With MS2, we obtain for GeSb$_2$Se$_2$Te$_2$ (R3m) a hole effective mass m$_h$* harmonically averaged over directions of 0.193 mₑ.